- clean (010)-oriented NiSi surface (Pnma convention, b shorter than a and c), N atom (bonded to 2 C and Si, and to Si of the surface) of intact adsorbed SiH(NMe2)3, adsorbate coverage of 0.89 per nm²: RPBE ΔSCF on r2SCAN+rVV10 geometries (remark: its lab check passed, but had no case like this; the thin slab distorts; the surface is metastable, as it has a lower form; at best metastable, as a reacted form is lower) binding energy Eb of the nitrogen 1s level with respect to the Fermi energy after calibration to one experimental line 399.79 eV
- Ba2N (space group R-3m), at the r2SCAN equilibrium geometry: DFT (r2SCAN) (remark: without dispersion, so weakly bound layers or chains may lie too far apart) ρλ along the a axis at constant λ 27.6 ×10⁻¹⁶ Ω m², resistivity–mean free path product for transport along c, constant-λ approximation 229 ×10⁻¹⁶ Ω m², ρλ product (constant mean free path, from the direction-averaged conductivity) 39.1 ×10⁻¹⁶ Ω m²
- H scission step SiHOC(CH3)(CHC(CH3)(O))* → SiOC(CH3)(CHC(CH3)(O))* + H* on the (111) facet of Ir: rev-vdW-DF2 (remark: this method missed its lab check) activation energy (Ea) relative to the adsorbed reactant state 0.37 eV
- hcp Ru(0001) / D022 Al3Ta(112) junction, bottom-up sequence, lattice matching 13:3 (surface cells), largest strain 2%, in-plane rotation of close-packed rows 21° per successive crystal: DFT (r2SCAN) (remark: this method missed its lab check; an idealized interface) work of adhesion between lower ruthenium and upper Al3Ta 4.13 J/m^2
- Ru(0001), with a quarter layer of O in hcp hollows (2×2), C atom (in C3H9Si; bonded to 3 H and Si; one of 3 alike) of the adsorbed product of the step SiMe3(NMe2) → SiMe3* + NMe2*, coverage 0.99 per nm²: r2SCAN+rVV10 (remark: the product may have lower forms) r(C-H) 1.09 angstrom, r(C-Si) 1.86 angstrom, z coordinate relative to the highest non-hydrogen atom of the slab without adsorbate 2.5 angstrom
- tetragonal MoSi2(110) surface (Mo/Si-terminated) containing one W-on-Si point defect at a depth of 4.5 Å: rev-vdW-DF2 z(W) − z(top atoms of clean surface) -4.30 angstrom, Δr(W) relative to the lattice site 0.25 angstrom, W–Mo NN distance 2.52 angstrom, W–Si NN distance 2.58 angstrom, net Bader charge of W 0.29 e, maximum host-atom displacement Δr_max 0.16 angstrom
- polar orthorhombic (Pca21) ZrO2 with In on 12.5% of the cation sites and Ta on 12.5% of the cation sites, stress-free, one quasi-random Zr24In4Ta4O64 cell, uniform polarization reversal with the polar and spacer layers swapping roles: r2SCAN+rVV10 (remark: not checked against measurements; another path to the same state is lower) activation barrier for ferroelectric switching 65.2 meV per formula unit
- amorphous multicomponent oxide with In, Ga and Zn cations in a mole ratio of 2:1:3, In atom (bonded to 5 O at 2.09 to 2.18 Å) (the higher in coupling of 2 such), quenched structure 2, no defects: LAK on r2SCAN geometries (remark: such values missed their lab check, which had only other elements; a learned potential made the glass) ¹¹⁵In quadrupolar coupling constant C_Q 209 MHz
- gas-phase reaction CHCCHCCHCHO → CHCCCCHCHO + H: optB88-vdW//PBE0-D3(BJ) (remark: not checked against measurements) 298 K enthalpy of reaction 313.3 kJ/mol
- gas-phase dissociative ionization e⁻ + MeCN → CN + CH3⁺ + 2 e⁻, parent molecule: acetonitrile: r2SCAN-D4//ωB97X-D3(BJ) thermodynamic threshold energy at 0 K 15.24 eV
- gas-phase DEA reaction SnH2(NH3) + e⁻ → SnH(NH3) + H⁻: CCSD(T)//ωB97X-D3(BJ) (remark: not checked against measurements) thermodynamic threshold energy at 0 K 2.04 eV
- Si2Ti (space group Fddd), freestanding [100]-oriented nanowire, 0.95 nm in diameter,, bulk lattice parameters ordered a < b < c, periodic unit Ti8Si16 with 24 atoms: DFT (r2SCAN) fraction of bulk bonds broken in the ideal cut (bond cutoff 3.06 Å) 25 %, ratio of undercoordinated to total atoms Nuc/N_tot for the ideal bulk truncation 79 %
- clean MgO(100) surface, N atom (bonded to 2 C and Hf, and to Mg of the surface; N-C 1.46 Å, N-Hf 2.15 Å, N-surface Mg 2.29 Å; one of 2 alike) of intact adsorbed Hf(NMe2)4, adsorbate coverage of 0.71 per nm²: r2SCAN ΔSCF on r2SCAN+rVV10 geometries (remark: not checked against measurements) ΔEB(N 1s) vs. N bonded to 2 C and 1 Hf in Hf(NMe2)4(g) -0.59 eV, N 1s core-level shift in the initial-state approximation, referenced to N bonded to 2 C and Hf in gas-phase Hf[N(CH3)2]4 0.14 eV, N 1s BE shift, final-state part (ref. N bonded to 2 C and Hf in TDMAH gas) -0.73 eV
- initially bare wurtzite ZnO(10-10), after adsorbing 1.5 H per nm², 1.34 nm² cell: r2SCAN+rVV10 (remark: from a provisional projection) initial mean ICOHP of intact Zn–O backbonds, surface Zn later bonded to 1 added H -2.41 eV, bond-averaged ICOHP for intact back bonds from surface Zn with 1 added H to neighboring O, after modification -1.40 eV
- clean TiN(100) surface, reaction [C4H4N]* + Ru(tmm)(CO)3 → [C4H4N]Ru(tmm)(CO)2* + CO (Ru(tmm)(CO)3 = tricarbonyl(trimethylenemethane)ruthenium) at a full inhibitor layer of pyrrole (bound by pyrrole → C4H4N* + ½ H2; 3.9 per nm²), in-plane cell area 1.78 nm², pressure of the gas 10 Pa: transition-state theory on rev-vdW-DF2//r2SCAN+rVV10 (remark: not checked against measurements; a higher saddle may lie on the way; from a constrained structure, not a true saddle; other bonds change too; with estimated vibrations) base-10 logarithm of the reverse rate coefficient in s⁻¹ at 250 °C 3.5
- polar orthorhombic (Pca21) Hf0.5Zr0.5O2 with Ta on 6.25% of the cation sites and N on 3.12% of the anion sites, stress-free, one quasi-random Hf15Zr15Ta2O62N2 cell, lowest unconstrained path found for polarization reversal in 32 formula units: r2SCAN+rVV10 saddle-point volume per cation site 33.58 Å^3, theoretical electronic band gap (at the transition state) 4.2 eV
- GaInO4Zn (space group P2/m), vacancy on the oxygen sublattice adjacent to gallium-site tin, ordered cations, at the O site with nearest neighbours 2 Ga + 2 Zn (d_avg = 1.99 Å), spin moment 1 μB in the +2 charge state and 0 μB in the +1 charge state: DFT (r2SCAN) (remark: one charge is never the lowest (negative U); the pair isn't bound at some charges; from an extrapolated curve; such values missed their lab check) reorganisation energy λ for q = +2, starting at the q = +1 equilibrium geometry 0.79 eV, Huang–Rhys factor on the q = +2 potential energy surface, starting from the q = +1 structure 32
- a-La2O3 on a-SiO2, O atom (bonded to 5 La at 2.35 to 2.96 Å; 4.4 Å into the amorphous La2O3 from the interface) in a stack: HSE06 ΔSCF (remark: atoms' shifts narrowly missed their lab check; one small model of the interface) O 1s binding energy shift relative to the average inside the amorphous La2O3 0.18 eV
- Gd,Sc-codoped polar orthorhombic (Pca2_1) ZrO2 with Gd on 6.25% and Sc on 6.25% of the cation sites and compensating vacancies on 3.12% of the O sites, zero pressure, single Zr28Gd2Sc2O62 SQS realization, lowest switching path found with all atoms free to move independently, 32 f.u.: DFT-PBEsol (remark: not checked against measurements; a more distorted form of the stress-free polar phase is lower) activation barrier for ferroelectric switching 18.0 meV per formula unit
- amorphous multicomponent oxide with In, Ga and Zn cations in a mole ratio of 2:1:1, O atom (bonded to 2 In and 1 Ga at 1.83 to 2.21 Å), quenched structure 5, no defects: DFT (r2SCAN) (remark: such values missed their lab check; a learned potential made the glass) ¹⁷O NMR quadrupolar coupling parameter C_Q 5.10 MHz, EFG tensor asymmetry 0.47
- ordered Hf0.5Zr0.5O2 (space group Pc), vacancy on the oxygen sublattice adjacent to oxygen-site carbon, polar orthorhombic phase, Hf and Zr in alternate (001) planes, charge +1, spin 1/2, on the O site with 2 Hf and 2 Zr at a mean 2.19 Å and the O site with 2 Hf and 2 Zr at a mean 2.19 Å, about C1 symmetry, nucleus: Zr with 6 O at 2.06 to 2.37 Å and 1 C at 2.45 Å, 2.45 Å from the atom with the most spin: r2SCAN on HSE06 geometries (remark: this charge is never the stable one) quadrupole interaction constant eQV_zz/h for zirconium-91 -17.7 MHz, ∫(ρ↑ − ρ↓) dV over the atom's Voronoi cell 0.040 electrons
- gas-phase reaction Mg(acac)2 + H2O → Mg(OH)(acac) + Hacac, acac: acetylacetonato: CCSD(T)//PBE0-D3(BJ) (remark: not checked against measurements) molar enthalpy of reaction, Δ_rH_m, at 298 K 142.1 kJ/mol
- RuSi (space group Pm-3m), Si excess of 0.2 at.%: r2SCAN + dilute-defect thermodynamics (remark: this method missed its lab check on diffusion in compounds) effective diffusion activation energy at 300 °C, Ru-site vacancy mechanism, E_f + Em 4.24 eV, effective diffusion activation energy at 300 °C, Si-site vacancy mechanism, E_f + Em 2.84 eV, effective activation energy for diffusion via the Ru antisite-vacancy pair at 300 °C (formation + migration) 8.31 eV, total effective activation energy for diffusion by vacancy pairs (divacancies) at 300 °C, formation plus migration 3.82 eV
- amorphous Al2O3 with 7.2 OH per nm², reaction SiPh(OMe)3 → SiPh(OMe)2* + OMe* (SiPh(OMe)3 = trimethoxy(phenyl)silane), 2.22 nm² cell: ωB97M-V//r2SCAN+rVV10 (remark: r2SCAN+rVV10 missed its lab check on barriers; one patch of a glass that a learned potential made; the slab has a lower form) activation barrier relative to the adsorbed state 1.18 eV, ETS − E(separated reactants) -0.60 eV
- the aqueous cleavage of the Ge-O bond of Ge(OH)2F-OSiH3 (a cluster model of SiGe's oxide) by H3PO4, 3 further explicit waters, etchant at 1 mol/L, associative path: ωB97M-V/SMD//B3LYP-D4 (remark: this method missed its lab check) Gibbs free energy of the product complex relative to the separated reactants at 25 °C 23.6 kJ/mol
- Ba2Bi (space group I4/mmm), at the r2SCAN equilibrium geometry: LAK (remark: without dispersion, so weakly bound layers or chains may lie too far apart) ballistic conductance per unit area across the (001) plane 0.0292 ×10¹⁵ S/m², ballistic conductance per unit area across the (100) plane 0.169 ×10¹⁵ S/m², ballistic conductance per unit area across the (110) plane 0.153 ×10¹⁵ S/m², ballistic conductance per unit area across the (101) plane 0.163 ×10¹⁵ S/m², ballistic conductance per unit area across the (111) plane 0.151 ×10¹⁵ S/m²
- W (space group Im-3m), interstitial N, in the lowest form on its migration path: RPBE (remark: the same calculation in PBEsol missed its lab check) relaxation volume ΔV_rel 7.8 Å^3
- BN (space group F-43m), boron-site vanadium, most favourable atomic arrangement for each defect charge: DFT (r2SCAN) (remark: not checked against measurements) relaxation volume in charge state 0 11.0 Å^3, formation energy sensitivity to equibiaxial tensile strain in the (001) plane for the defect with charge 0, ∂E_form/∂ε -424 meV/%, strain coefficient of the formation energy for uniaxial stress along [110], tension positive, charge state q = 0 -213 meV/%
- WSi2 (space group I4/mmm), Pt migration by the vacancy mechanism, on W's site, paired with a vacancy of W, rich limits set by the pure elements or spontaneous vacancies, ignoring other compounds: PBEsol on r2SCAN geometries (remark: the same calculation in r2SCAN missed its lab check; may not be converged with the cell's size; an upper bound; diffusion in real samples may be far faster) activation energy of diffusion with equilibrium vacancies, W-rich 9.36 eV, activation energy of diffusion with equilibrium vacancies, Si-rich 8.02 eV
- zinc-blende GeSi (space group F-43m), interstitial Ni, ordered model, neutral: PBEsol (partly with r2SCAN force constants) + T-matrix and Boltzmann transport (remark: the same calculation in r2SCAN missed its lab check; the real, disordered material conducts heat much less well; rough, as an atom is too loosely held to be harmonic) phononic thermal conductivity at 300 K with 1 × 10¹⁷ defects per cubic centimeter 108 W m⁻¹ K⁻¹, lattice thermal conductivity at 300 K for a defect concentration of 1 × 10¹⁸ cm⁻³ 103 W m⁻¹ K⁻¹, lattice thermal conductivity at 300 K for a defect concentration of 1 × 10¹⁹ cm⁻³ 86.0 W m⁻¹ K⁻¹, lattice thermal conductivity κL (300 K, 1e20 defects/cm³) 48.1 W m⁻¹ K⁻¹, lattice thermal conductivity at 300 K for a defect concentration of 1 × 10²¹ cm⁻³ 20.3 W m⁻¹ K⁻¹
- wurtzite GaN, gallium-site boron, neutral charge state, isotropic average: r2SCAN + T-matrix and Boltzmann transport (remark: this method missed its lab check) defect concentration for a 10% reduction in lattice thermal conductivity at 300 K 1.3e+19 cm^-3, defect concentration for a 50% reduction in lattice thermal conductivity at 300 K 2.3e+20 cm^-3
- one As atom filling a single Si vacancy in the top atomic layer of the Si-terminated (10-12) facet of NbSi2: RPBE on rescaled rev-vdW-DF2 geometries (remark: the same calculation in rev-vdW-DF2 missed its lab check on pure metals) energy change on replacing one silicon atom with arsenic drawn from gaseous AsH3 less 3/2 H2, the removed atom going to solid silicon -1.19 eV, impurity segregation energy, E(this site) − E(same site type 4.1 Å deep) -1.18 eV